Q: What does r2SCAN give for the (010) facet of zuktamrurite (FeP₂) (14.1 Å film) (remark: doubtful)?
A: The IP is 5.4 eV.

Task: estimate the rSCAN result for the (100) surface of SiGe (Iba2) (6.8 Å film, hydrogen-capped).
Answer: IP 4.4 eV

Q: What does HSE06 give for a 2D slab of rhombohedral Ga₃P₃H₂ (R3m) (2 layers) (remark: doubtful)?
A: The IP is 3.2 eV.

Q: What does LAK give for the (010) facet of orthorhombic TaNbSb₂ (tantalum niobium antimonide) (Imm2) (9.3 Å film)?
A: The calculated band gap is 0.0 eV.